Calculated properties

Within ωB97X-D3(BJ), the gas-phase reaction WCl5 + Si(OCH3)(OSiH3)3 → W(CH3O)Cl4 + SiCl(OSiH3)3 (second reactant: a molecular model of a methoxy group; surface modeled: silica) is found to have a W-Cl distance (reacting bond in the first reactant) of 2.30 Å, a W-Cl Mayer bond order (reacting bond in the first reactant) of 1.10, a Hirshfeld charge on the W in the first reactant of 0.51 e, a Si-O distance (reacting bond in the second reactant) of 1.62 Å, a Si-O Mayer bond order (reacting bond in the second reactant) of 1.24 and a Hirshfeld charge on the Si at the reaction site in the second reactant of 0.6 e.
gaseous WCl2 was studied in PBE0-D3(BJ) (remark: a ground state's spin is unsure), where its W-Cl distance (centre to ligand) equals 2.256 Å, its intrinsic atomic orbital charge on the central W equals 0.75 e and its Bader charge on the central W equals 1.17 e.